{"compound": "gaseous ScPhCl2", "system": "name: dichloro(phenyl)scandium", "method": "ωB97X-D3(BJ)", "Hirshfeld atomic charge of Sc [e]": 0.62, "HPA charge on the phenyl ligand [e]": -0.08, "Hirshfeld (stockholder) charge of each Cl atom [e]": -0.27}